Simulation summary

Calculations on the complex formed by the zinc vacancy and a lithium substitutional on zinc in wurtzite zinc monoxide in P6₃mc (charge -1, spin 1, about C1 symmetry, nucleus: Zn with 4 O at 1.93 to 2.01 Å, 3.97 Å from the atom with the most spin) with DD-PBE0 on HSE06 geometries (remark: the isotropic part lacks core polarization) yield an isotropic ⁶⁷Zn hyperfine coupling a of -8.97 MHz and an axial ⁶⁷Zn hyperfine coupling b (A∥ = a + 2b) of 1.11 MHz.